{"formula": "W7N", "sg": "I4/m", "case": "(316) surface", "xc": "DFT-r2SCAN", "E_surf [J m⁻²]": 3.27}
{"formula": "ScHf3B8", "sg": "P6/mmm", "case": "(20-21) surface", "xc": "DFT-r2SCAN", "E_surf [J m⁻²]": 3.01}
{"formula": "ErWB4(010) surface", "sg": "Pbam, No. 55", "xc": "DFT-r2SCAN", "E_surf [J m⁻²]": 2.82}
{"formula": "Nb9Ge2Sb", "sg": "P-3c1", "case": "(10-13) surface", "xc": "DFT-r2SCAN", "E_surf [J m⁻²]": 2.08}
{"formula": "Ta8MoGa2Ge(130) surface", "sg": "Cccm, No. 66", "xc": "DFT-r2SCAN", "E_surf [J m⁻²]": 2.40}
{"formula": "BaPt5(10-10) surface", "sg": "P6/mmm, No. 191", "xc": "DFT-r2SCAN", "E_surf [J m⁻²]": 1.46}
{"formula": "RuBeSi(211) surface", "sg": "I4mm, No. 107", "xc": "DFT-r2SCAN", "E_surf [J m⁻²]": 2.33}
{"formula": "Ta6Zn7(01-18) surface", "sg": "R-3m, No. 166", "xc": "DFT-r2SCAN", "E_surf [J m⁻²]": 2.47}